HSE06 run on alpha-quartz SiO₂ (space group P3₂21), As substitutional on O, net magnetization 1 μB (q = +2), 0 μB (q = +1), metastable geometry for q = +1 (remark: it has rearranged away from the named sites; a lower state was found; such barriers missed their lab check, and real ones can be far lower) finished: classical hole trapping barrier from configuration-coordinate potential energy curves, defect charge +1 before capture = 1.42 eV, non-radiative hole-capture barrier by Marcus theory, starting from charge state +1 = 1.27 eV
HSE06 (relaxed in HSE06) run on oxygen vacancy (V_O) in amorphous indium gallium oxide with In:Ga = 1:2, site-averaged, EF at the CBM, relative to ½O₂ (remark: a learned potential made the glass; not checked against measurements; some of its traps are shallow in r2SCAN, and may ionise in a larger cell) finished: E_form, charge state 0 = 3.60 eV
transition-state theory on HSE06-D3(BJ)//r2SCAN+rVV10 run on hydroxylated monoclinic HfO2(-111), with 2.3 terminal OH and 2.3 bridging OH per nm², reaction O-Hf(NEtMe)3* + O3 → O-Hf(NEtMe)2(NMeCHMe-OOOH)* (oxidant's insertion; following O-H* + Hf(NEtMe)4 → O-Hf(NEtMe)3* + HNEtMe; the grafted Hf is bonded to two O of the surface), 1.31 nm² cell (remark: not checked against measurements; a barrierless path may exist; a higher saddle may lie on the way; a lower path may exist; a spin crossing wasn't calculated; one determinant describes ozone poorly) finished: log k (base 10, s⁻¹) relative to an intermediate as the starting state, T = 100 °C = 1.1, log k (base 10, s⁻¹) relative to an intermediate as the starting state, T = 200 °C = 3.4, log k (base 10, s⁻¹) relative to an intermediate as the starting state, T = 300 °C = 5.0, log k (base 10, s⁻¹) relative to an intermediate as the starting state, T = 400 °C = 6.1
r2SCAN run on a-InGaZnO (In:Ga:Zn = 2:1:2), Ga atom (bonded to 4 O; 2.31 Å from the defect) at an O vacancy holding two H (charge +2; as one H on metal and a hydroxyl; the missing O was bonded to 2 In, 1 Ga and 1 Zn; nearest metals Zn at 1.9 Å, In at 2.2 Å, Ga at 2.4 Å, In at 2.6 Å and Zn at 3.2 Å) (remark: such values missed their lab check; a learned potential made the glass) finished: C_Q(⁷¹Ga) = 9.1 MHz, quadrupolar asymmetry = 0.53
PBEsol run on ZrN (space group Fm3̄m), carbon atoms randomly occupying nitrogen lattice sites, 24% of N sites, equivalent to 12.0 per 100 total lattice sites finished: electronic density of states at the Fermi energy, N(EF) = 0.30 states/(eV atom)
HSE06 on r2SCAN geometries run on amorphous InGaZnO4 of low density (4.75 g/cm³), In atom (neighbours O at 2.05, 2.09, 2.13 and 2.14 Å; nearest metal Ga at 3.24 Å; 2.21 Å from the defect) at an O vacancy (charge +1; the missing O was bonded to 1 In and 2 Ga; nearest metals Ga at 1.9 Å, In at 2.2 Å, Ga at 2.6 Å, Zn at 3.2 Å and Zn at 3.3 Å) (remark: not checked against measurements; a learned potential made the glass; this method's Ga and In couplings were 30 to 70% too small in two measured radicals; the isotropic part lacks core polarization; this form is never the stable one in HSE06) finished: A_iso(¹¹⁵In) = 1021 MHz, ¹¹⁵In hyperfine interaction along the principal axis of weakest coupling = 983 MHz, ¹¹⁵In hyperfine coupling tensor principal component (intermediate in magnitude) = 985 MHz, largest-magnitude eigenvalue of the In-115 hyperfine matrix = 1096 MHz
rev-vdW-DF2//PBE0-D3(BJ) run on the gas-phase reaction Al(CH3CH(CH3)O)Cl2 → AlCl2 + CH3CH(CH3)O (remark: not checked against measurements) finished: reaction enthalpy at 298 K = 443.7 kJ mol⁻¹
detailed balance with unit sticking on r2SCAN+rVV10//rev-vdW-DF2 run on c-CH(SiCl₃)CHCHCHCH on CoSi₂(110) with mixed Co/Si termination (remark: the same calculation in rev-vdW-DF2 missed its lab check on binding energies) finished: log₁₀ of the desorption rate coefficient in s⁻¹ at 200 °C = 0.9, log₁₀ of the desorption rate coefficient in s⁻¹ at 300 °C = 4.2, log₁₀ of the desorption rate coefficient in s⁻¹ at 400 °C = 6.4
r2SCAN+rVV10 with PBEsol's Born charges and ε∞ run on a (001) superlattice of anatase TiO2 and GeO2, 1 and 1 cation planes in turn, stress-free, space group I-4m2, the ideal anatase cell's axes a ≤ b, single domain at 0 K and fixed strain (remark: this method missed its lab check) finished: finite-field dielectric constant along the stacking direction between ±1 MV/cm = 12.9, induced polarization P_ind (1 MV/cm, E ⊥ layers) = 1.05 μC/cm2, capacitive energy density with an electric field of 1 MV/cm across the layers = 0.53 J/cm³
r2SCAN-D4//ωB97X-D3(BJ) run on gas-phase dissociative electron attachment e⁻ + Rh(EtCp)(CO)2 → Rh(CO)2⁻ + EtCp (remark: not checked against measurements) finished: thermodynamic threshold energy at 0 K = 1.48 eV
r2SCAN molecular dynamics run on Cl/Si(100)-(2×1) (two Cl per dimer, one on each atom), one impact of a neutral 50 eV Ar atom, incident at 55° from the normal, on a line that passes 1.76 Å from Cl 1.9 Å above the top and 0.50 Å from Cl 1.9 Å above the top, slab at 0 K, depths below the host's highest atom, negative above it (remark: one trajectory, not a mean) finished: E_kin of the slab at 162.7 fs = 11.36 eV, E_kin of the slab at 414.7 fs = 10.04 eV
RPBE ΔSCF on r2SCAN+rVV10 geometries run on Ru(0001) with one hcp-bound O atom per four top-layer Ru atoms (2×2 periodicity), N atom (bonded to 2 C and Mo; N-C 1.46 Å, N-Mo 1.96 Å) of intact adsorbed Mo(NMe2)4, surface coverage 0.99 nm⁻² (remark: its lab check passed, but had no case like this; partly dissociated, with a bond stretched by over 18%) finished: N 1s core-level binding energy (CLBE, Fermi-level reference, aligned to one measured peak) = 398.15 eV
DLPNO-CCSD(T)/CBS//B3LYP-D4 plus ωB97M-V/SMD solvation with no outer waters run on aqueous complex-formation reaction Cu(H₂O)₄⁺ + C₇H₅N₂⁻ = Cu(C₇H₆N₂)(OH)⁰ + 3 H₂O, ligand, in any protonation state: benzimidazole (remark: the same calculation in ωB97M-V/SMD missed its lab check; the method's mean absolute error on like measurements is 9.5 log units) finished: common logarithm of the equilibrium binding constant at 25 °C = 20.7
PBEsol run on 6-atom Mo cluster on the Ti(0001) surface, putative global minimum, unreacted with the surface (remark: the same calculation in r2SCAN+rVV10 missed its lab check; rests on an intact structure that is metastable against reacting with the surface; the program warned about an electronic state; the slab's magnetism may be an artefact) finished: E/atom above the bulk metal = 0.84 eV, E_bind per atom, free-atom reference (positive = stable) = 6.27 eV, fragmentation energy into adsorbed clusters of 4 and 2 atoms = 1.15 eV, fragmentation energy into adsorbed clusters of 3 and 3 atoms = 1.27 eV
r2SCAN run on sapphire (Al₂O₃), N substitutional on O (remark: the spin is unsure; this charge state isn't settled) finished: m_loc(N), q = +4, PAW-sphere projection = 0.46 Bohr magnetons, m_loc(N), q = +1, PAW-sphere projection = 1.04 Bohr magnetons, m_loc(N), q = 0, PAW-sphere projection = 0.54 Bohr magnetons
r2SCAN ΔSCF on r2SCAN+rVV10 geometries run on Mo(110) with half a monolayer of O adsorbed at three-fold hollows in a (2×1) pattern, surface Mo atom (bonded to 2 O and 10 Mo, and to Cl of the adsorbate; 1.1 Å below the adsorbate-free surface's top heavy atom; one of 2 alike) beside reacted Si2Cl6 (split into Cl4Si2 (on O) and 2 × Cl (on Mo)), surface coverage 0.89 nm⁻² (remark: its lab check passed, but had no case like this; other products may be lower) finished: Mo 3d5/2 core-level binding energy (CLBE, Fermi-level reference, aligned to one measured peak) = 228.31 eV, ΔEB(Mo 3d5/2) relative to the substrate line = 0.41 eV, Mo 3d5/2 CLS in the initial-state approximation, relative to the substrate peak = 0.53 eV, Mo 3d5/2 XPS shift due to final-state effects, measured from the substrate's own peak = -0.12 eV
rev-vdW-DF2 run on the reaction Al(CH3)3* → Al(CH3)2* + CH3* on Al-terminated Al3Ta(110) (remark: this method puts whole depositions too far uphill) finished: ΔE of reaction with adsorbates at infinite separation = 0.18 eV
r2SCAN run on N on O's site in amorphous In-Ga-Zn oxide (In:Ga:Zn = 1:3:2), charge -1, as a nitride ion, with N bonded to Ga at 1.81 Å, Zn at 1.90 Å, Zn at 1.95 Å, Zn at 2.05 Å (remark: a learned potential made the glass) finished: highest local vibrational mode frequency of the defect (harmonic, frozen host) = 748 cm^-1, Bader effective charge of that N = -1.55 e
HISS run on oxygen vacancy with incorporated hydrogen near the interface between amorphous Al₂O₃ and the amorphous SiO₂ beneath it, at a depth of 1.2 Å in amorphous Al₂O₃ from interface 1 (remark: one site in one model; a nearby site is lower; a lower state of another sort isn't counted; includes a wider rearrangement of the stack; a lower structure may be missing; the passivant doesn't stay bonded at the defect; not checked against measurements) finished: binding energy of H relative to a free H atom (positive if bound), Fermi level at the VBM of amorphous Al₂O₃ = 5.07 eV
PBEsol run on polar orthorhombic (Pca21) ZrO2 with Sn on 6.25% of the cation sites, stress-free, one quasi-random Zr30Sn2O64 cell, single domain, axis 1 the long one and 3 along the polarization as counted from fluorite (remark: not checked against measurements) finished: stiffness matrix element C11 = 331 GPa, stiffness matrix element C22 = 368 GPa, stiffness matrix element C33 = 356 GPa, stiffness matrix element C23 = 119 GPa, stiffness matrix element C13 = 94 GPa, stiffness matrix element C12 = 130 GPa
optB88-vdW//rev-vdW-DF2 run on the reaction Rh(EtCp)(cod)(g) → Rh(s) + 39/4 C(s) + 21/4 CH4(g), cod: 1,5-cyclooctadiene (remark: this method missed its lab check, putting depositions too far uphill) finished: electronic energy change of the reaction, ΔE = -5.59 eV, ΔG at 200 °C with each gas at 1 bar = -8.63 eV, ΔG at 300 °C with each gas at 1 bar = -9.19 eV, ΔG at 400 °C with each gas at 1 bar = -9.73 eV
B2GP-PLYP-D3(BJ)//ωB97X-D3(BJ) run on gas-phase ion-pair formation e⁻ + GaMe(OEt) → Ga(OEt)⁺ + CH3⁻ + e⁻ (remark: not checked against measurements) finished: thermodynamic threshold energy at 0 K = 9.87 eV
r2SCAN-D4/SMD//B3LYP-D4 run on the aqueous cleavage of the B-O bond of [B(OH)F2-OSiH3]⁻ (a cluster model of borosilicate glass) by F⁻, 3 further explicit waters, etchant at 1 mol/L, dissociative path (remark: this method missed its lab check; continuum solvation is poor at so high a charge) finished: Δ‡G at 25 °C (greatest increase from the reactants or any preceding local minimum) = 111.9 kJ mol⁻¹, base-10 logarithm of the per-bond Eyring rate in s⁻¹ at 25 °C and an etchant concentration of 1 mol L⁻¹ = -6.8
LDA run on layered hexagonal phase of GaN with an erbium cation fraction of 8.33%, constrained to stay flat, zero pressure, one Ga₄₄Er₄N₄₈ SQS (remark: not checked against measurements) finished: cell length a = 3.338 Å, c lattice parameter = 4.656 Å